Simulation summary

| formula | symmetry | case | theory | remark | formation energy [eV] |
|---|---|---|---|---|---|
| CdYb₂S₄ | I4₁/amd | neutral S-site vacancy, 28-atom cell, from the pure elements | rev-vdW-DF2 | doubtful: it includes the strain energy of another functional's geometry | 5.34 |
| TaHfTiSe₆ | P3m1 | neutral Se-site vacancy (site 4 of 6), 36-atom cell, from the pure elements | MACE-MPA-0 (machine-learned potential) | doubtful: it includes the strain energy of another functional's geometry | 2.12 |